Simulation summary

Sr3IrO6 in P21/c / r2SCAN+rVV10 / magnetization M 0.00 μ_B/atom
Hf₃Dy₅N₈ in R3̄m, rhombohedral, (011̄2) surface / DFT-r2SCAN / H adsorption energy (r2SCAN) -0.39 eV